{"formula": "diaspore (AlO(OH))", "sg": "Pnma", "xc": "r2SCAN", "rms displacement of Al along the a axis at 298 K [Å]": 0.057, "square root of the b-axis mean-square displacement of Al at 298 K [Å]": 0.053, "root-mean-square displacement of aluminum along the c axis at 298 K [Å]": 0.060, "rms displacement of O along the a axis at 298 K [Å]": 0.063, "square root of the b-axis mean-square displacement of O at 298 K [Å]": 0.062, "root-mean-square displacement of oxygen along the c axis at 298 K [Å]": 0.062}
{"formula": "rhombohedral Y4AgBiS8 (yttrium silver bismuth sulfide)", "sg": "R3m", "xc": "r²SCAN+rVV10", "root-mean-square displacement of silver along the c axis at 298 K [Å]": 0.133, "rms vibrational amplitude of silver in a direction perpendicular to c at 298 K [Å]": 0.156, "root-mean-square displacement of yttrium along the c axis at 298 K [Å]": 0.110, "rms vibrational amplitude of yttrium in a direction perpendicular to c at 298 K [Å]": 0.104, "root-mean-square displacement of bismuth along the c axis at 298 K [Å]": 0.096, "rms vibrational amplitude of bismuth in a direction perpendicular to c at 298 K [Å]": 0.116}
{"formula": "tetragonal Cu2MgO4 (copper magnesium oxide)", "sg": "I41/a", "xc": "r2SCAN", "root-mean-square displacement of copper along the c axis at 298 K [Å]": 0.058, "rms vibrational amplitude of copper in a direction perpendicular to c at 298 K [Å]": 0.065, "root-mean-square displacement of magnesium along the c axis at 298 K [Å]": 0.119, "rms vibrational amplitude of magnesium in a direction perpendicular to c at 298 K [Å]": 0.082, "root-mean-square displacement of oxygen along the c axis at 298 K [Å]": 0.071, "rms vibrational amplitude of oxygen in a direction perpendicular to c at 298 K [Å]": 0.079}
{"formula": "orthorhombic Ag3PSe4", "sg": "Pmn21", "xc": "r2SCAN", "rms displacement of Ag along the a axis at 298 K [Å]": 0.203, "square root of the b-axis mean-square displacement of Ag at 298 K [Å]": 0.187, "root-mean-square displacement of silver along the c axis at 298 K [Å]": 0.197, "rms displacement of P along the a axis at 298 K [Å]": 0.118, "square root of the b-axis mean-square displacement of P at 298 K [Å]": 0.114, "root-mean-square displacement of phosphorus along the c axis at 298 K [Å]": 0.115}